Compound, Symmetry, System, Method, Remark, Result, experimental value
Ge1 Ni1 Si1 Zr2, C2/m, -, r2SCAN, -, lattice parameter along the a axis 9.887 Å; lattice constant b 3.905 Å; unit-cell edge length c 9.617 Å; density 6.927 g cm⁻³; mean NN distance 2.499 Å; conventional unit cell angle β 118.0 deg, -
Ag2 Sn1 Te3, Cmc2₁, "(1 1 0)-oriented surface, thickness t = 6.7 Å", LDA, -, E_vac − E_CBM 4.37 eV, -
ordered SrMg₀.₈Zn₀.₂, P4/mmm, -, HSE06, -, calculated VBM–CBM gap 0.00 eV, -
Ni3 Rh1, Pm3̄m, "(1 1 1)-oriented surface, thickness t = 8.2 Å", PBEsol, doubtful, density of states N(E) averaged over approximately EF ± 0.2 eV 1.777 states/eV per atom, -
N2 Sc1 Y1, I4₁/amd, -, r2SCAN+D3(BJ)-ATM, -, conduction-band effective mass 0.21 m_e, -
barium chromate(VI) (BaCrO₄), Pnma, -, HSEsol, -, calculated VBM–CBM gap 4.46 eV, band gap = 2.6 eV
Nb4 Ta3 Zr1, P4/mmm, -, PBEsol, -, density of states N(E) averaged over approximately EF ± 0.4 eV 1.462 states/eV per atom, -
B2 RuAl, Pm-3m, "Bi substituting for Al, 1 in 16", PET-OMat-S (machine-learned potential), -, substitution energy 2.68 eV, -
As1 P1 Sr2 Zn1, Cmc2₁, -, optB88-vdW, -, calculated direct band gap 0.556 eV, -
Cs2 I6 Th1, -, "(111) slab, ~14 Å thick, indexed on the ordered crystal's axes, outermost I replaced by Br", HSE12, -, calculated direct band gap 4.663 eV, -
sodium lanthanum titanate (NaLaTi₂O₆), R3, -, evGW@r2SCAN, -, calculated largest energy gap near the Fermi level 4.311 eV; calculated E_LUMO − E_HOMO 4.311 eV, -
Al6 Ti1, C2/m, "(1 0 0)-oriented surface, thickness t = 4.7 Å", r2SCAN, doubtful, density of states N(E) averaged over approximately EF ± 0.2 eV 0.561 states/eV per atom, -
Au4 Hf1 Mn1, P4/mmm, "Zr substitutional on Hf (ZrHf), 1 out of 4", PET-OMat-S (machine-learned potential), -, substitution energy -0.03 eV, -
TaPtSe2Te2, P-3m1, "Bi substituting for Se, 1 in 8", r2SCAN+rVV10, -, substitution energy 0.60 eV, -
Au1 In1 Pd2 Sc4, R3̄m, -, SCAN+rVV10, doubtful: it includes the strain energy of another functional's geometry, formation energy -0.93 eV/atom, -
MgCuMn3O8, C2/m, -, PBEsol, doubtful, density of states N(E) averaged over approximately EF ± 0.4 eV 0.303 states/eV per atom; DOS spin polarization near EF 0.16 %; largest atomic spin magnetic moment 2.338 μB, -
MgSn3, I4/mmm, "Bi substituting for Sn (site 2 of 2), 1 in 24", HSE06, -, substitution energy 0.06 eV, -
Lu1 O2, C2/m, "(0 1 0)-oriented surface, thickness t = 3.6 Å", optB88-vdW, -, ionization energy 5.03 eV, -
Al3 Ti4, P6₃/m, "(0001)-oriented surface, thickness t = 9.0 Å", PBEsol, -, density of states N(E) averaged over approximately EF ± 0.2 eV 1.128 states/eV per atom, -
La3 Mg1 Zn4, R3̄m, -, r2SCAN, -, calculated VBM–CBM gap 0.00 eV, -
Bi1 K1 Li6 O6, R3̄m, -, mBJ, -, calculated largest energy gap near the Fermi level 3.354 eV; calculated E_LUMO − E_HOMO 3.074 eV, -
magnesium hafnate (MgHfO₃), R3̄, "neutral Hf-site vacancy (VHf), 40 atoms per supercell, pure elements as reference", r2SCAN, -, energy of formation 16.35 eV, -
Ga5As2Sb3, Cm, "neutral Ga vacancy (site 2 of 5), 30-atom cell", r2SCAN, -, average outward breathing displacement of the defect's nearest neighbours -0.150 Å; largest displacement of a host atom 0.424 Å, -
Ir3 La1 Rh2, Cmmm, -, r2SCAN, -, density of states N(E) averaged over approximately EF ± 0.4 eV 1.136 states/eV per atom, -